Computed values

We ran a learned potential, in random cells that it relaxed and DFT didn't on Mn2Rh4AlSi [P4/mmm] (pair: Al Si) and found that its ordering energy E_ord calculated with an ML potential is 1 meV per atom. We ran a learned potential, in random cells that it relaxed and DFT didn't on Cu2MgZrO4 [P2/m, #10] (pair: Mg Zr) and found that its ordering energy E_ord calculated with an ML potential is 42 meV per atom.